DFT results

With PBEsol ΔSCF on r2SCAN+rVV10 geometries, we obtain for an F atom (bonded to Si of the surface) of reacted ClF3 (split into ClF (with no bond to the surface), CH3F (with CH3 from the slab, with no bond to the surface) and F (on Si)) on Si(111)–CH3 (one Si–CH3 bond on each surface Si) (coverage 0.87 per nm²) (remark: not checked against measurements; other products may be lower) a core-level F 1s binding-energy shift relative to F bonded to Cl in gaseous ClF3, a mean over 3 such atoms of -3.68 eV.

Calculations on an F atom (bonded to C; one of 2 alike) of intact adsorbed CF2 on Ru(0001) surface with a monolayer of hydrogen adsorbed at fcc hollow sites (coverage 0.99 per nm²) with RPBE ΔSCF on r2SCAN+rVV10 geometries (remark: not checked against measurements; at best metastable, as a reacted form is lower; a bond of the surface opens) yield a F 1s binding energy shift relative to F bonded to C in gas-phase CF2 (work function of the adsorbate-free surface added) of -4.75 eV.